Simulation summary

Q: What does DFT-PBEsol give for ZnPt5 (P4/mmm, No. 123)?
A: The lowest optical phonon at the zone centre (negative if imaginary) is 48.81 cm⁻¹.

Q: What does hybrid DFT (HSE06) give for a neutral Te monovacancy (V(Te)) (site 7 of 7) in Mo3TiSTe7 (Pm, No. 6) (24-atom supercell, referenced to the pure elements) (remark: doubtful: it includes the strain energy of another functional's geometry)?
A: The defect formation energy is 3.08 eV.

Q: What does DFT (r2SCAN) give for ordered TaW4.5Mo0.5 (10-10) (P-3m1, No. 164) (film 11.6 angstroms in thickness)?
A: The work function is 4.17 eV.

Q: What does GAM give for Se substituting for S (6-fold site) in Ta3S4 (P63/m) (1 in 16)?
A: The substitution energy is 0.87 eV.